Calculated properties

## BaCdTe2 in P3m1
r2SCAN results
electronic permittivity: 6.81

## Al3GeMgN5 in Pmn21
r2SCAN results
electronic permittivity: 4.37
lowest optical vibration at Γ: 64 cm⁻¹
highest vibration at Γ, with the longitudinal shift: 890 cm⁻¹

## As2GeSi in P2/m
r2SCAN results
electronic permittivity: 6.96
lowest optical vibration at Γ: 46 cm⁻¹
highest vibration at Γ, with the longitudinal shift: 440 cm⁻¹
largest principal static permittivity: 8.9

## Cu2Gd2La2MnO10 in P21/c
HSE06, on the structure from r2SCAN+U results
electronic permittivity: 5.38

## Nb8O22Si in C2
r2SCANh results
electronic permittivity: 4.52
lowest optical vibration at Γ: 64 cm⁻¹
highest vibration at Γ, with the longitudinal shift: 1087 cm⁻¹

## SrSiO3 in Pm-3m
r2SCAN0 results
electronic permittivity: 3.44
lowest optical vibration at Γ: 264 cm⁻¹
highest vibration at Γ, with the longitudinal shift: 817 cm⁻¹

## ClH2O6P2Rb2Sc in P-3m1
r2SCAN results
electronic permittivity: 2.58
lowest optical vibration at Γ: -88 cm⁻¹
highest vibration at Γ, with the longitudinal shift: 2368 cm⁻¹

## Ge4O4Se5SiTe in P-4
r2SCAN results
electronic permittivity: 3.45
lowest optical vibration at Γ: 21 cm⁻¹
highest vibration at Γ, with the longitudinal shift: 1008 cm⁻¹

## Sr8Be2GeSi5B4O28 in P1
r2SCAN results
electronic permittivity: 2.88
lowest optical vibration at Γ: 77 cm⁻¹
highest vibration at Γ, with the longitudinal shift: 1456 cm⁻¹

## CaFe2KNa2O12P3 in C2/c
HSE06, on the structure from r2SCAN+U results
electronic permittivity: 2.72

## Zn10Si9As12P4Te4 in I-4
r2SCANh results
electronic permittivity: 9.82
lowest optical vibration at Γ: 63 cm⁻¹
highest vibration at Γ, with the longitudinal shift: 477 cm⁻¹

## GeO4W in P213
r2SCANh results
electronic permittivity: 3.62
lowest optical vibration at Γ: 37 cm⁻¹
highest vibration at Γ, with the longitudinal shift: 1015 cm⁻¹

## PtSe2 in R-3m
HSE06+D3 results
electronic permittivity: 11.94
lowest optical vibration at Γ: 192 cm⁻¹
highest vibration at Γ, with the longitudinal shift: 245 cm⁻¹

## TlNbO3 in Fd-3m
HSE06 results
electronic permittivity: 6.37
lowest optical vibration at Γ: -140 cm⁻¹
highest vibration at Γ, with the longitudinal shift: 849 cm⁻¹

## Al2Mg3O12Si3 garnet
r2SCAN results
electronic permittivity: 2.91
lowest optical vibration: 120 cm⁻¹
highest vibration at Γ, with the longitudinal shift: 1068 cm⁻¹
polar coupling factor 1/ε∞ − 1/ε0: 0.267

## GeO6Si2 in C2
r2SCAN results
electronic permittivity: 2.56
lowest optical vibration at Γ: 48 cm⁻¹
highest vibration at Γ, with the longitudinal shift: 1235 cm⁻¹